Calculated properties

formula, symmetry, system, functional, remark, result
Rb5H4Cl, Immm, -, GGA-PBEsol, -, shear modulus (Hill average) 8.66 GPa; Young's modulus (Hill average) 21.27 GPa; Poisson's ratio (Hill average) 0.228; longitudinal speed of sound in a polycrystal 3.003 km/s; transverse speed of sound in a polycrystal 1.783 km/s
Zr6CSb, R-3, -, HSE, -, calculated band gap 0.00 eV
TaCo2B2, I4/mmm, -0.75% biaxial strain in the (110) plane, HSE03, without LO-TO splitting, highest zone-center phonon frequency 677 cm⁻¹
SrInS2Cl, C2/m, -, GGA-PBEsol, -, mean electron effective mass 0.31 electron masses
GeP, R3m, -, r2SCAN+rVV10, -, density of states within about 0.2 eV of the Fermi level 0.020 states/eV per atom
ordered Cd0.6Zn0.4Te, R3m, -, PET-MAD-S 1.6+D3(BJ) (machine-learned potential), -, formation energy -0.53 eV per atom
ordered ScAl0.5Ga0.5, Fm-3m, -, r²SCAN, -, lowest optical phonon at the zone centre (negative if imaginary) 183.8 cm⁻¹
Rb2SO2F4, I4/mmm, -, r²SCAN, -, mean electron effective mass 0.80 electron masses
B2 NiMn, Pm-3m, "+4.5% uniaxial strain along [001], other dimensions held", rMS-RPBEl, -, net magnetic moment 2.38 μB per atom
LaNaOTe, P4/nmm, -, BEEF-vdW, -, elastic constant C33 74.94 GPa; elastic constant C44 23.67 GPa; Poisson's ratio (Hill average) 0.265; longitudinal speed of sound in a polycrystal 4.086 km/s; transverse speed of sound in a polycrystal 2.310 km/s; elastic Debye temperature 262.9 K
Sr2AgAl, Fm-3m, -, HSE, -, calculated band gap 0.00 eV
Zr2S, P63/mmc, -0.75% [0001] uniaxial strain, DFT-LDA, -, "density of states within about 0.2 eV of the Fermi level 0.401 states/eV per atom; energy relative to the unstrained cell 0.628 meV/atom; uniaxial stress, positive in tension -1.690 GPa"
Ca2Zn5O7, R3m, -, r²SCAN, -, hole mass (harmonic mean over directions) 1.007 m_e
Ca6Mg2C, Fm-3m, -, GGA-PBEsol, without LO-TO splitting, highest zone-center phonon frequency 387 cm⁻¹
Pd4Au, C2/m, -, r2SCAN+SOC, -, calculated band gap 0.00 eV
Ta4CN, P-3m1, -, HSE, -, bulk modulus 288 GPa